We ran PET-OMAD-S (machine-learned potential) on fluorite-type lutetium dihydride ((110) biaxial strain, ε = +1.5%) and found that its lowest optical phonon at the zone centre (negative if imaginary) is 1018 cm⁻¹.